Simulation summary

r2SCAN-D4//ωB97X-D3(BJ) gives the gas-phase dissociative electron attachment e⁻ + ZnEt(NHtBu) → Zn(NHtBu)⁻ + C2H5 (remark: not checked against measurements) a thermochemical threshold at 0 K of 1.52 eV.
HSE06 (relaxed in HSE06) gives interstitial hydrogen in amorphous indium gallium zinc oxide (In:Ga:Zn = 1:3:6) (154-atom model no. 4) (remark: a learned potential made the glass; the activation energy is too high, to judge by measurements) a percolation barrier for migration, referenced to the deepest site, charge +1 of 1.15 eV.
r2SCAN+rVV10 predicts that Sn(NMe2)4 adsorbed on 4H-SiC(0001), with one H on each top Si atom (coverage 1.02 per nm², intact) has an adsorbate charge state from Bader charge analysis (net charge, electron gain negative) of -0.01 e and a vacuum energy level shift on adsorption of -0.10 eV.
r2SCAN on r2SCAN+rVV10 geometries gives a vacuum-separated HfO<sub>2</sub> (011) slab containing 8 cation planes and constructed from the non-centrosymmetric orthorhombic structure (space group Pca2_1) (polar c axis, coverage of 2 H<sub>2</sub>O per 37 Å² on each face) (remark: not checked against measurements; sensitive to the arrangement of H) a vacuum level offset ΔE<sub>vac</sub> (positive polar face minus negative polar face) of -2.44 eV.
RPBE//rev-vdW-DF2 predicts that SiH<sub>2</sub>N(CH<sub>3</sub>)<sub>2</sub>(ads) → N(CH<sub>3</sub>)<sub>2</sub>(ads) + SiH<sub>2</sub>(ads) on W(110) has a barrier height from the adsorbed reactant to the transition state of 0.33 eV.
rev-vdW-DF2 gives the reaction H2* → 2 H* on Mo(110) precovered with 2.3 (Cp) per nm² (1.75 nm² cell) a H–H separation in the transition state of the bond undergoing scission of 1.05 Å, an abs(ν<sub>imag</sub>) at the TS, rigid slab of 675 cm-1, a net atomic Bader charges summed over the adsorbate in the transition state of -0.35 e and a ZPE(TS) − ZPE(reactant state) of -0.08 eV.
r2SCAN+rVV10 predicts that the reaction Si-O + HF → Si-F + H-O of one molecule with one Si-O bond in H-free amorphous silicon oxycarbide with 9 at.% C (Si<sub>42</sub>C<sub>10</sub>O<sub>64</sub> model) (minimum over the sampled bonds of this type) (remark: barely checked against measurements; the glass is a bond-switching model; probably about 0.2 eV too low, to judge by coupled cluster on molecules) has an E(TS) − E(free molecule) − E(empty glass) of -0.04 eV.
r2SCAN meta-GGA gives 1L-SnS (SnS-type) (at +2% strain along the armchair axis with the other axis held, in a form with the cell's two metals shifted opposite ways, on the polar form's lattice) (remark: not checked against measurements) a ΔE vs. the polar structure of 111.02 meV per 4-atom cell.
r2SCAN-D4/SMD//B3LYP-D4 predicts that the scission of the B–O bond in the borosilicate glass model cluster B(OH)<sub>2</sub>-OSi(OH)<sub>3</sub> by aqueous OH⁻ (associative pathway, 3 additional explicit waters, etchant concentration 1 mol/L) (remark: this method missed its lab check) has a ΔG‡(25 °C, largest rise from reactants or any earlier minimum) of 41.6 kJ mol⁻¹ and a lg(k/s⁻¹) per bond from Eyring theory at 25 °C and c(etchant) = 1 mol/L of 5.5.
r2SCAN-D4//ωB97X-D3(BJ) gives the EI fragmentation SiH<sub>2</sub>(SH) + e⁻ → [SH]⁺ + SiH<sub>2</sub> + 2e⁻ (gas phase) (remark: not checked against measurements) a thermochemical threshold at 0 K of 13.54 eV.
CCSD(T)//ωB97X-D3(BJ) predicts that the gas-phase dissociative ionization e⁻ + TaEtCl → TaCl⁺ + C2H5 + 2 e⁻ (remark: not checked against measurements; a ground state's spin is unsure; spin-contaminated) has a thermochemical threshold at 0 K of 10.69 eV.
LC-ωPBE-D3(BJ)/SMD//B3LYP-D4 gives aqueous-phase rupture of the Hf–N linkage in Hf(OH)<sub>3</sub>-NHHf(OH)<sub>3</sub>, a molecular model of surface-oxidised hafnium nitride, by water alone (hydrolyzed in pure water, 3 more waters included explicitly) (remark: this method missed its lab check; the change with temperature is unreliable; the metal has fewer neighbors than in many solids, so may react far more easily than its film; the metal may hold too few waters; ωB97M-V's barriers on metals are below measured ones; forms with a further bridge, which can be much lower, were left out) a decadic logarithm of the Eyring–Polanyi rate per bond in s⁻¹ at 80 °C in neat water of 5.4 and a decadic logarithm of the Eyring–Polanyi rate per bond in s⁻¹ at 160 °C in neat water of 6.9.